{"compound": "orthorhombic AlBGaP₃", "space_group": "Imm2, #44", "method": "r²SCAN", "remark": "without LO-TO splitting", "highest-frequency Γ mode without LO–TO splitting [cm⁻¹]": 652}
{"compound": "tetragonal Cd₄SnTe₅", "space_group": "I4/mmm, #139", "system": "constrained to the Ca₄SnTe₅ lattice", "method": "GGA-PBEsol", "remark": "without LO-TO splitting", "highest-frequency Γ mode without LO–TO splitting [cm⁻¹]": 94}
{"compound": "tetragonal ClLuTe", "space_group": "P4/nmm, #129", "method": "PBEsol+U", "remark": "without LO-TO splitting", "highest-frequency Γ mode without LO–TO splitting [cm⁻¹]": 284}
{"compound": "orthorhombic Al₄BiNP₂", "space_group": "Pmm2, #25", "system": "constrained to the Ga₄NP₂Bi lattice", "method": "HSE", "remark": "without LO-TO splitting", "highest-frequency Γ mode without LO–TO splitting [cm⁻¹]": 492}
{"compound": "tetragonal CoCrPt₂", "space_group": "P4/mmm, #123", "method": "MACE-MPA-0 (machine-learned potential)", "remark": "without LO-TO splitting", "highest-frequency Γ mode without LO–TO splitting [cm⁻¹]": 224}
{"compound": "tetragonal CsF₅Pb₂", "space_group": "I4/mmm, #139", "method": "r²SCAN", "remark": "without LO-TO splitting", "highest-frequency Γ mode without LO–TO splitting [cm⁻¹]": 307}
{"compound": "monoclinic I₅LiSn₂", "space_group": "C2, #5", "system": "uniaxial strain ε = +1% along [100]", "method": "r²SCAN", "remark": "without LO-TO splitting", "highest-frequency Γ mode without LO–TO splitting [cm⁻¹]": 209}
{"compound": "kesterite Cu2ZnGeS4", "space_group": "I-4", "system": "+3% biaxial strain in the (110) plane, other dimensions held", "method": "r²SCAN", "remark": "without LO-TO splitting", "highest-frequency Γ mode without LO–TO splitting [cm⁻¹]": 340}
{"compound": "monoclinic BiInS₆Sb₂", "space_group": "Cm, #8", "system": "at 8 GPa", "method": "PET-OMat-S+D3(BJ) (machine-learned potential)", "remark": "without LO-TO splitting", "highest-frequency Γ mode without LO–TO splitting [cm⁻¹]": 315}
{"compound": "SrRhZn", "space_group": "P-6m2", "method": "HSE", "remark": "without LO-TO splitting", "highest-frequency Γ mode without LO–TO splitting [cm⁻¹]": 218}
{"compound": "CdI2-type germanium(II) iodide", "space_group": "P3̄m1, #164", "system": "(0001) in-plane biaxial strain of +1.5%", "method": "rVV10", "remark": "without LO-TO splitting", "highest-frequency Γ mode without LO–TO splitting [cm⁻¹]": 156}
{"compound": "YMoN3", "space_group": "Ama2", "method": "r²SCAN", "remark": "without LO-TO splitting", "highest-frequency Γ mode without LO–TO splitting [cm⁻¹]": 930}